First-principles data

compound & symmetry & case & method & substitution energy E_sub [eV] \\
\hline
In4P3As & R3m & gallium-on-indium substitution (Ga_In) (site 4 of 4), site fraction 1/16 & DFT-PBE & -0.13 \\